First-principles data

With PBEsol on HSE06 geometries, we obtain for a vanadium-for-silicon substitution in β-Si3N4 (charge -1, spin 1, about Cs symmetry, nucleus: N with 2 Si at 1.69 Å and 1 V at 1.94 Å, 1.94 Å from the atom with the most spin) (remark: the sign means little, as η is near 1) a quadrupolar coupling constant C_Q for nitrogen-14 of -1.21 MHz.